{"compound": "amorphous Ta3N5", "system": "reaction Ta-N + NH3 → Ta-NH2 + H-N of one molecule with one Ta-N bond, at one 1.97 Å bond picked for a low transition state, with the attacked Ta bonded to 5 N, and the leaving N to 3 Ta at angles of 100° and 135° to the bond", "method": "PBE0-D3(BJ) on r2SCAN+rVV10 geometries", "remark": "a learned potential made the glass; the attacked bond doesn't fully break", "calculated Γ-point band gap of the cell at the transition state [eV]": 2.70, "calculated Γ-point electronic gap of the cell in the reaction's final state [eV]": 2.70}
{"compound": "vitreous Ga₂O₃", "system": "reaction Ga-O + H2S → Ga-SH + H-O of one molecule with one Ga-O bond, one bond chosen as representative, 1.88 Å long, coordination 4 O at the attacked Ga and 3 Ga at the leaving O, angles to the bond at that O 123° and 136°", "method": "PBE0-D3(BJ) on r2SCAN+rVV10 geometries", "remark": "a learned potential made the glass", "calculated band gap Eg at Γ of the pristine host (no molecule present) [eV]": 4.52}
{"compound": "Si₃₂P₄O₇₄ supercell representing PSG with Si/P = 8", "system": "reaction P=O + HCl → P(Cl)-OH of one molecule with one P=O bond, attack on P at one representative 1.45 Å double bond whose O is attached to 1 P, with P–O distances of 1.45, 1.57, 1.58 and 1.58 Å around the attacked atom", "method": "PBE0-D3(BJ) on r2SCAN+rVV10 geometries", "remark": "the glass is a bond-switching model", "calculated band gap Eg at Γ of the pristine host (no molecule present) [eV]": 7.51, "calculated Γ-point electronic gap of the cell in the initial state (molecule in place, not yet reacted) [eV]": 7.54, "calculated Γ-point band gap of the cell at the transition state [eV]": 6.71, "calculated Γ-point electronic gap of the cell in the reaction's final state [eV]": 7.33}
{"compound": "vitreous TeO₂", "system": "reaction Te-O + HF → Te-F + H-O of one molecule with one Te-O bond, local geometry of one site selected for a low transition state: Te–O 2.13 Å, Te–O–Te 112°, 4 O nearest neighbours at the attacked Te, 2 Te at the leaving O", "method": "PBE0-D3(BJ) on r2SCAN+rVV10 geometries", "remark": "a learned potential made the glass", "calculated band gap Eg at Γ of the pristine host (no molecule present) [eV]": 4.68}
{"compound": "vitreous Ta₂O₅", "system": "reaction Ta-O + CH3OH → Ta-OCH3 + H-O of one molecule with one Ta-O bond, one bond chosen as representative, 1.84 Å long, coordination 6 O at the attacked Ta and 2 Ta at the leaving O, angle at that O 145°", "method": "r2SCAN+rVV10", "remark": "a learned potential made the glass; the attacked bond doesn't fully break", "calculated Γ-point electronic gap of the cell in the reaction's final state [eV]": 3.52}
{"compound": "vitreous SrTiO₃", "system": "reaction Ti-O + HCl → Ti-Cl + H-O of one molecule with one Ti-O bond, at one 1.78 Å bond picked for a low product, with the attacked Ti bonded to 4 O, and the leaving O to 1 Ti and 3 Sr at angles of 91°, 107° and 148° to the bond", "method": "PBE0-D3(BJ) on r2SCAN+rVV10 geometries", "remark": "a learned potential made the glass; the molecule falls apart with no barrier; the attacked bond doesn't fully break", "calculated Γ-point electronic gap of the cell in the reaction's final state [eV]": 5.34}
{"compound": "vitreous Y₂O₃", "system": "reaction Y-O + H2 → Y-H + H-O of one molecule with one Y-O bond, for one 2.29 Å Y–O bond chosen for its low-energy transition state, attacked Y coordinated by 6 O, leaving O by 3 Y, Y–O–Y angles 104° and 151° to that bond", "method": "PBE0-D3(BJ) on r2SCAN+rVV10 geometries", "remark": "a learned potential made the glass; the attacked bond doesn't fully break", "calculated Γ-point band gap of the cell at the transition state [eV]": 5.99, "calculated Γ-point electronic gap of the cell in the reaction's final state [eV]": 5.71}
{"compound": "vitreous La₂Si₂O₇", "system": "reaction Si-O + CH3OH → Si-OCH3 + H-O of one molecule with one Si-O bond, scission of one typical 1.64 Å bond, first shell of attacked Si: 4 O, of departing O: 1 Si + 2 La, O-centered angles involving this bond 86° and 165°", "method": "PBE0-D3(BJ) on r2SCAN+rVV10 geometries", "remark": "a learned potential made the glass; the molecule splits at another bond first", "calculated Γ-point electronic gap of the cell in the reaction's final state [eV]": 6.61}
{"compound": "amorphous Hf2Si2O5N2", "system": "reaction Hf-N + HCl → Hf-Cl + H-N of one molecule with one Hf-N bond, at one 2.41 Å bond picked as typical, with the attacked Hf bonded to 5 O and 3 N, and the leaving N to 2 Si and 2 Hf at angles of 90°, 97° and 129° to the bond", "method": "PBE0-D3(BJ) on r2SCAN+rVV10 geometries", "remark": "a learned potential made the glass", "calculated band gap Eg at Γ of the pristine host (no molecule present) [eV]": 5.32}
{"compound": "vitreous Zr₂Al₂O₇", "system": "reaction Zr-O + H2 → Zr-H + H-O of one molecule with one Zr-O bond, a single bond of length 2.12 Å selected for low TS energy, target Zr bound to 6 O, departing O bound to 2 Al plus 1 Zr at 108° and 130° from the bond", "method": "r2SCAN+rVV10", "remark": "a learned potential made the glass; the attacked bond doesn't fully break", "calculated Γ-point band gap of the cell at the transition state [eV]": 4.24, "calculated Γ-point electronic gap of the cell in the reaction's final state [eV]": 4.09}
{"compound": "vitreous HfAl₂O₅", "system": "reaction Hf-O + HCl → Hf-Cl + H-O of one molecule with one Hf-O bond, a single bond of length 2.3 Å selected for low TS energy, target Hf bound to 7 O, departing O bound to 2 Al plus 1 Hf at 99° and 128° from the bond", "method": "PBE0-D3(BJ) on r2SCAN+rVV10 geometries", "remark": "a learned potential made the glass", "calculated band gap Eg at Γ of the pristine host (no molecule present) [eV]": 6.58}
{"compound": "vitreous Nb₂O₅", "system": "reaction Nb-O + NH3 → Nb-NH2 + H-O of one molecule with one Nb-O bond, for one 3.39 Å Nb–O bond chosen for its low-energy transition state, attacked Nb coordinated by 5 O, leaving O by 2 Nb, Nb–O–Nb angles 113° and 134° to that bond", "method": "PBE0-D3(BJ) on r2SCAN+rVV10 geometries", "remark": "a learned potential made the glass", "calculated band gap Eg at Γ of the pristine host (no molecule present) [eV]": 5.04, "calculated Γ-point electronic gap of the cell in the initial state (molecule in place, not yet reacted) [eV]": 4.94}
{"compound": "vitreous Al₃O₃N", "system": "reaction Al-O + H2 → Al-H + H-O of one molecule with one Al-O bond, for one typical Al–O bond of length 1.79 Å, Al bound to 2 O and 2 N, departing O bound to 3 Al, Al–O–Al angles of 119° and 139° to this bond", "method": "PBE0-D3(BJ) on r2SCAN+rVV10 geometries", "remark": "a learned potential made the glass", "calculated band gap Eg at Γ of the pristine host (no molecule present) [eV]": 5.47, "calculated Γ-point electronic gap of the cell in the initial state (molecule in place, not yet reacted) [eV]": 5.55}
{"compound": "a-C:H with 36 at.% H (modeled as C₉₆H₅₄)", "system": "reaction C=C + HBr → C(Br)-CH of one molecule with one C=C bond, at one 1.34 Å bond picked as typical, with the attacked C bonded to 1 H and 2 C, and the double bond's other C to 3 C at angles of 114° and 123° to the bond", "method": "PBE0-D3(BJ) on r2SCAN+rVV10 geometries", "remark": "the glass is a bond-switching model", "calculated band gap Eg at Γ of the pristine host (no molecule present) [eV]": 4.30, "calculated Γ-point electronic gap of the cell in the reaction's final state [eV]": 4.29}
{"compound": "amorphous SnO2", "system": "reaction Sn-O + H2 → Sn-H + H-O of one molecule with one Sn-O bond, at one 1.93 Å bond picked for a low transition state and for a low product, with the attacked Sn bonded to 5 O, and the leaving O to 2 Sn at an angle of 128° to the bond", "method": "r2SCAN+rVV10", "remark": "a learned potential made the glass", "calculated band gap Eg at Γ of the pristine host (no molecule present) [eV]": 1.21, "calculated Γ-point electronic gap of the cell in the initial state (molecule in place, not yet reacted) [eV]": 1.32}
{"compound": "amorphous GeSe", "system": "reaction Ge-Ge + HF → Ge-F + H-Ge of one molecule with one Ge-Ge bond, at one 2.55 Å bond picked as typical, with the attacked Ge bonded to 2 Se and 2 Ge, and the leaving Ge to 3 Se and 1 Ge at angles of 105°, 115° and 132° to the bond", "method": "PBE0-D3(BJ) on r2SCAN+rVV10 geometries", "remark": "a learned potential made the glass", "calculated band gap Eg at Γ of the pristine host (no molecule present) [eV]": 1.97, "calculated Γ-point electronic gap of the cell in the initial state (molecule in place, not yet reacted) [eV]": 1.97, "calculated Γ-point band gap of the cell at the transition state [eV]": 1.78, "calculated Γ-point electronic gap of the cell in the reaction's final state [eV]": 1.86}